MACE-MPA-0 (machine-learned potential) predicts that rhombohedral BiSbO3 (R-3) has a heat of formation of -1.36 eV/atom.
GGA-PBEsol predicts that orthorhombic ZrSnTe4 (Cmmm) has a heat of formation of -0.30 eV/atom.
GGA-PBE predicts that hexagonal Co6ZrSiGe5 (P-6m2) has a heat of formation of -0.27 eV/atom.
PBE+U predicts that orthorhombic K2Zn2Cr2O7 (Pnn2) has a heat of formation of -1.88 eV/atom.
WC gives cubic LuI2 (Fm-3m) (remark: doubtful: it includes the strain energy of another functional's geometry) a heat of formation of -1.03 eV/atom.
GGA-PBE predicts that rhombohedral strontium titanate (SrTiO3) (R3m) has a heat of formation of -3.12 eV/atom. Measurements on SrTiO3 (Pm-3m) find a formation enthalpy of -1680.7 kJ/mol (298 K).
LDA predicts that trigonal MgCd3Sn2O6 (P3m1) (remark: doubtful: it includes the strain energy of another functional's geometry) has a heat of formation of -1.38 eV/atom.
PET-MAD-S 1.6 (machine-learned potential) gives monoclinic Na6ZnTl2 (C2/m) (remark: doubtful) a heat of formation of -0.11 eV/atom.
GGA-PBEsol gives ZrNb5N6 (R32) a heat of formation of -1.45 eV/atom.
r²SCAN gives WMoSe3Te (P3m1) (remark: doubtful: it includes the strain energy of another functional's geometry) a heat of formation of -0.51 eV/atom.
GGA-PBE predicts that AgCuCl2 (R-3m) has a heat of formation of -0.33 eV/atom.
GGA-PBEsol predicts that rhombohedral In7P6As (R3m) has a heat of formation of -0.20 eV/atom.